Calculated properties

## bare Ru(0001) surface, reaction Ru(EtCp)2 → C14H17Ru* + H* (by C-H scission; Ru(EtCp)2 = bis(ethylcyclopentadienyl)ruthenium) at a full inhibitor layer of methoxytrimethylsilane (bound by SiMe3(OMe) → SiC4H11O* + ½ H2; 2.5 per nm²), less one molecule per cell,, surface cell area 1.57 nm²
optB88-vdW//r2SCAN+rVV10 results
remark: not checked against measurements
reaction energy (from the separated reactants to the adsorbed products): -0.73 eV

## elementary step *Al(CH3)3F + *MoF5 → *Al(CH3)2F + *Mo(CH3)F5 on the Mo(321) surface
optB88-vdW//rev-vdW-DF2 results
remark: this method puts whole depositions too far uphill; a bond is so stretched that an adsorbate may be little more than its pieces
reaction energy (each species adsorbed separately): 0.40 eV

## densified amorphous SiO2, reaction Si-O + HF → Si-F + H-O of one molecule with one Si-O bond, at one 1.62 Å bond picked as typical, with the attacked Si bonded to 4 O, and the leaving O to 2 Si at an angle of 139° to the bond
PBE0-D3(BJ) on r2SCAN+rVV10 geometries results
remark: the same calculation in r2SCAN+rVV10 missed its lab check on reaction energies; the glass is a bond-switching model; the attacked bond doesn't fully break
reaction energy (from the free gas and the empty glass, negative if favourable): 0.78 eV